Calculated properties

Within r2SCAN, In3Al3P5As [P3m1] is found to have a unit cell dimension a of 4.032 angstrom, a c lattice constant of 19.99 angstrom, a D_calc of 3.867 g/cc and an average distance from each atom to its closest neighbor of 2.445 angstrom.